Computed values

| crystal | symmetry | case | observed | theory | result |
|---|---|---|---|---|---|
| CdIn2GeO6 | P-6m2 | at 2.5 GPa | - | PBEsol | density of states within about 0.2 eV of the Fermi energy 0.087 states/eV per atom |
| hexagonal La$_{2}$O$_{3}$ | P$\bar{3}$m1 | - | band gap = 6.0 eV | HSE06 | theoretical E$_{g}$ 5.28 eV |
| orthorhombic Sc$_{4}$O$_{4}$TeSe | Cmmm | - | - | PBEsol | theoretical E$_{g}$ 0.62 eV |
| Co3AlB | Pm-3m | - | - | MS2 | net spin moment 0.54 μB/atom |
| cubic RbCl | Pm$\bar{3}$m | +3.6% [110] uniaxial strain | unstrained RbCl (rock-salt, Fm-3m): electronic permittivity = 2.18 (300 K) | PBE | minimum optical phonon frequency ω$_{min}$ at the Γ point (imaginary modes negative) 60.63 cm-1; one-third of the trace of the high-frequency dielectric tensor 2.567 |
| tetragonal Al$_{3}$AsSb$_{2}$ | I$\bar{4}$m2 | - | - | PBE | hole conductivity effective mass (directional harmonic mean) 0.174 mₑ |
| rhombohedral LaBiAl$_{2}$O$_{6}$ | R32 | biaxially strained by +0.75% in the (0001) plane | - | PBE | electron band mass 0.33 mₑ |
| monoclinic SnGeSi$_{2}$O$_{8}$ | Pm | biaxially strained by -1.5% in the (001) plane | - | PBEsol | theoretical E$_{g}$ 2.51 eV |
| rhombohedral Cs$_{2}$LiLuCl$_{6}$ | R$\bar{3}$m | - | - | WC | mean atomic volume 28.1 Å^3/atom |
| tetragonal Fe$_{2}$Co$_{3}$Pd$_{3}$ | P4mm | - | - | EAM (force field) | minimum optical phonon frequency ω$_{min}$ at the Γ point (imaginary modes negative) 116.4 cm-1 |
| tetragonal SnSi$_{3}$ | P$\bar{4}$m2 | - | - | WC | G$_{Hill}$ 46.39 GPa; E$_{VRH}$ 115.2 GPa; elastic stiffness constant C$_{11}$ 145.3 GPa; elastic stiffness constant C$_{12}$ 27.28 GPa; elastic stiffness constant C$_{13}$ 51.04 GPa; elastic stiffness constant C$_{33}$ 120.4 GPa |
| tetragonal Cs$_{3}$CoBr$_{5}$ | I4/mcm | ferromagnetic configuration | - | rSCAN | net spin moment 0.33 μB/atom |